Simulation summary

r2SCAN with spin–orbit coupling gives valence-band holes in tetragonal iron trialuminide in P4$_2$/mnm, no. 136 (remark: The undoped crystal's own electrons and holes change the coefficient by 10 μV/K or more up to 10¹⁸ per cm³ at 300 K, up to 10¹⁹ at 600 K and up to 10²⁰ at 900 K, and the second set's often at heavier doping and lower temperature too. Those values hang on the gap, and on giving electrons and holes the same relaxation time. HSE06 gives these bands a gap of 0.65 eV) a S at carrier concentration 1e+18 cm⁻³ and T = 300 K of 469 μV K⁻¹, a S at carrier concentration 1e+19 cm⁻³ and T = 300 K of 304 μV K⁻¹, a S at carrier concentration 1e+20 cm⁻³ and T = 300 K of 126 μV K⁻¹ and a S at carrier concentration 1e+21 cm⁻³ and T = 300 K of 32 μV K⁻¹. r2SCAN and r2SCAN+rVV10 predicts that chalcopyrite MgGeSb$_2$ (remark: signs depend on the cell's orientation) has an electronic EO coefficient r$_{63}$^el of -8.98 pm/V and an electronic EO coefficient r$_{41}$^el of -8.20 pm/V. DFT-HSE06 gives cubic SrCaAuBi in F-43m, no. 216 an electronic part of the relative permittivity (ε$_{el}$) of 28.7, an optical index n of 5.36, a birefringence Δn of 0.000, a below-bandgap Fresnel reflectance of 0.470 and a high-frequency polarizability α$_∞$ of 24.8 Å³ per formula unit. r2SCAN with spin–orbit coupling predicts that ThAu2Si2 in I4/mmm (remark: The undoped crystal's own electrons and holes change the coefficient by 10 μV/K or more up to 10²¹ per cm³ at 300 K, up to 10²¹ at 600 K and up to 10²¹ at 900 K, and the second set's often at heavier doping and lower temperature too. Those values, of which some even have their sign reversed, hang on the overlap, and on giving electrons and holes the same relaxation time. r2SCAN can close a real gap) has a S$_a$ (undoped, 300 K) of 4 μV K⁻¹, a S$_a$ (undoped, 600 K) of 4 μV K⁻¹, a S$_a$ (undoped, 900 K) of 4 μV K⁻¹, an undoped c-axis Seebeck coefficient at 300 K of 4 μV K⁻¹, an undoped c-axis Seebeck coefficient at 600 K of 4 μV K⁻¹ and an undoped c-axis Seebeck coefficient at 900 K of 0 μV K⁻¹.